Simulation summary

Q: What does HSE give for the (100) facet of TaNi7As2 (No. 139) (5.5 Å thick film) (remark: doubtful: it includes the strain energy of another functional's geometry)?
A: The surface energy is 1.7 J/m2.

Q: What does HSE give for the (100) surface of CsSbF4 (C2) (3.8 Å film)?
A: The surface energy is 0.1 J/m2.

Q: What does GGA-PBEsol give for the (001) facet of CsI2Br (No. 62) (14.5 Å thick film)?
A: The surface energy is 0.1 J/m2.

Q: What does SOGGA give for the (001) surface of Pt4In (Imma) (13.9 Å film) (remark: doubtful: it includes the strain energy of another functional's geometry)?
A: The surface energy is 2.0 J/m2.

Q: What does optB86b-vdW give for the (11-20) facet of NiAuSnSb (No. 156) (4.1 Å thick film) (remark: doubtful: it includes the strain energy of another functional's geometry)?
A: The surface energy is 0.9 J/m2.

Task: estimate the HISS+SOC result for the (100) facet of AgPSe (No. 62) (18.4 Å thick film) (remark: doubtful: it includes the strain energy of another functional's geometry).
Answer: surface energy 0.2 J/m2

Task: estimate the HSE result for the (110) facet of CaYCu2Ga4 (No. 38) (7.1 Å thick film) (remark: doubtful: it includes the strain energy of another functional's geometry).
Answer: surface energy 1.2 J/m2

Task: estimate the GGA-PBEsol result for the (100) facet of Ti3MoIr2 (No. 65) (4.4 Å thick film).
Answer: surface energy 2.5 J/m2

Task: estimate the r²SCAN result for the (100) surface of Zn2GaNO2 (Cmc21) (4.8 Å film).
Answer: surface energy 1.0 J/m2

Task: estimate the MS1 result for the (110) facet of TiNiAl2 (No. 123) (4.0 Å thick film) (remark: doubtful: it includes the strain energy of another functional's geometry).
Answer: surface energy 1.8 J/m2

Task: estimate the vdW-DF2 result for the (001) surface of CrBr2 (P42/mnm) (3.7 Å film) (remark: doubtful: it includes the strain energy of another functional's geometry).
Answer: surface energy 0.2 J/m2

Q: What does r²SCAN give for the (010) facet of ordered In0.6Ga0.4As0.8Sb0.2 (No. 8) (6.4 Å thick film)?
A: The surface energy is 0.6 J/m2.

Q: What does HSE give for the (010) facet of NbW3Mo (No. 42) (9.0 Å thick film) (remark: doubtful: it includes the strain energy of another functional's geometry)?
A: The surface energy is 3.4 J/m2.

Q: What does PET-OMat-S (machine-learned potential) give for the (101) surface of Ca2LaAu2 (P4/mbm) (7.6 Å film)?
A: The surface energy is 0.7 J/m2.

Task: estimate the LDA result for the (11-20) facet of ZnAlSbTe (No. 160) (8.7 Å thick film) (remark: doubtful: it includes the strain energy of another functional's geometry).
Answer: surface energy 0.6 J/m2

Q: What does PET-OMat-S (machine-learned potential) give for the (110) facet of InSn2Te4 (No. 122) (7.4 Å thick film)?
A: The surface energy is 0.2 J/m2.